Simulation summary

One triplet O2 molecule in a-C:H with 36 at.% H (modeled as C96H54) was studied in transition-state theory on r2SCAN on r2SCAN+rVV10 geometries (remark: not checked against measurements; the glass is a bond-switching model; the search can miss sites where the gas takes an electron or reacts; uncertain by an order of magnitude or more; a real film may be far more permeable; in some cells a lower path may be missing, or another electronic state may be lower, or the top is approximate, as no saddle converged), where its log10 P (P in mol m⁻¹ s⁻¹ Pa⁻¹, dilute gas, 200 °C, median of 5 cells) equals -32.1 and its log10 P (P in mol m⁻¹ s⁻¹ Pa⁻¹, dilute gas, 400 °C, median of 5 cells) equals -27.0.